- LaAgO3 (space group Pm-3m), at 15 GPa: rSCAN density of states within about 0.2 eV of the Fermi level 0.154 states/eV per atom
- tetragonal EuReSbBi (space group I4/mmm, No. 139): PBEsol (remark: doubtful) density of states within about 0.2 eV of the Fermi level 1.039 states/eV per atom, spin polarisation near the Fermi level 36.46 %
- cubic Mg₂AgCd (space group Fm3̄m, No. 225), 2 GPa: PBEsol density of states within about 0.2 eV of the Fermi level 0.263 states/eV per atom, mean Fermi velocity 13.01 10⁵ m/s
- trigonal CoCu₂ (space group P3̄m1, No. 164): WC density of states within about 0.2 eV of the Fermi level 0.766 states/eV per atom, mean Fermi velocity 3.904 10⁵ m/s, spin polarisation near the Fermi level -53.89 %, largest spin moment on one atom 1.488 μB
- NiAg3 (space group I4/mmm): PBE (remark: doubtful) density of states within about 0.2 eV of the Fermi level 0.505 states/eV per atom
- tetragonal LaAuSi (space group I4₁md, No. 109), at the lattice parameters of LaNiSi: PBE density of states within about 0.2 eV of the Fermi level 0.678 states/eV per atom
- hexagonal CdSnSe₂ (space group P6̄m2, No. 187), 6 GPa: LDA density of states within about 0.2 eV of the Fermi level 0.448 states/eV per atom
- B2 YZn: r²SCAN (remark: doubtful: the average over energy may be far from the value at the Fermi level itself, and can even change the other way) density of states within about 0.2 eV of the Fermi level 0.895 states/eV per atom